Sm5ZrN6 (P6_3/mmc), (0001) facet | DFT (r2SCAN) | work function: 3.47 eV
Zn2Ga2S5 (P1) | HSEsol | net moment: 0.00 μB per atom
KSc21Te32 (P2/m) | r2SCAN+rVV10 | calculated band gap: 0.56 eV
La3AsTe3 (R3c) | r2SCAN+rVV10 | energy of formation: -1.88 eV per atom
CsGaSb4Si2Se12 (P-42c) | r2SCAN+rVV10 | energy of formation: -0.52 eV per atom
Tl4Sr8Nb11ReO40 (P4) | DFT (r2SCAN) | net moment: 0.01 μB per atom
Ba2LuHfHO5 (P4/mmm) | DFT (r2SCAN) | volume: 15.1 Å³ per atom
Y2Zr4C5F2 (R-3m) | r2SCAN+rVV10 | shear modulus: 106 GPa | Young's modulus: 255 GPa